ωB97X-D3(BJ) run on the product complex of the gas-phase ligand exchange BBr3 + Al(CH3)3 → BBr2CH3 + Al(CH3)2Br, singlet finished: Al-Br distance (bond that the reaction forms) = 2.45 Å, Al-Br Mayer bond order (bond that the reaction forms) = 0.62
ωB97X-D3(BJ) run on gaseous AlBr2I, name: dibromoiodoaluminium finished: Al-Br distance (center to ligand) = 2.223 Å, Al-I distance = 2.420 Å, Br-Al-Br angle = 119 degrees, Br-Al-I angle = 120 degrees
ωB97X-D3(BJ) run on post-reaction complex of the ligand exchange NbBr5 + AlH(CH3)2 → NbHBr4 + Al(CH3)2Br in the gas phase, spin multiplicity 1 finished: Al-Br distance (bond that the reaction forms) = 2.44 Å, Al-Br Mayer bond order (bond that the reaction forms) = 0.60